Simulation summary

Q: What does r²SCAN+rVV10 give for monoclinic NbCl₄ (niobium tetrachloride) (C2/m)?
A: The field gradient Vzz (Nb) is -2.98 ×10²¹ V/m², the field gradient's asymmetry (Nb) is 0.65, the quadrupole coupling size (Nb) is 23.1 MHz and the highest NQR line (Nb) is 3.71 MHz.